Calculations on C17H17NO3 [P21/m] with r²SCAN+rVV10 yield a n(N 2p) per atom summed over filled states of 1.8 and a N 2p-band center vs. VBM (occupied states) of -8.06 eV.
With r²SCAN, we obtain for Zr2NiOsBi2 [I-42d] a n(Bi 6s) per atom summed over filled states of 1.6, a Bi 6s-band center vs. VBM (occupied states) of -11.55 eV, a n(Bi 6p) per atom summed over filled states of 3.6 and a Bi 6p-band center vs. VBM (occupied states) of -3.46 eV.
With r²SCAN, we obtain for Sc5Mg4Zn2 [Pbam] a n(Sc 3d) per atom summed over filled states of 2.1, a centre of gravity of the occupied Sc 3d states with respect to the Fermi energy of -1.05 eV, a n(Zn 3d) per atom summed over filled states of 9.9 and a centre of gravity of the occupied Zn 3d states with respect to the Fermi energy of -7.27 eV.
With r²SCAN, we obtain for Sr3Ni2Rh7 [R-3m] a n(Ni 3d) per atom summed over filled states of 8.8, a centre of gravity of the occupied Ni 3d states with respect to the Fermi energy of -1.89 eV, a n(Rh 4d) per atom summed over filled states of 8.5 and a centre of gravity of the occupied Rh 4d states with respect to the Fermi energy of -2.16 eV.